First-principles data

In4GaP3Bi2 (space group Imm2) was studied in HSE06 hybrid DFT (remark: doubtful: it includes the strain energy of another functional's geometry), where its heat of formation equals -0.16 eV atom⁻¹.
Hf3Co3Ni3In2Ga (space group Imm2) was studied in DFT-LDA (remark: doubtful: it includes the strain energy of another functional's geometry), where its heat of formation equals -0.43 eV atom⁻¹.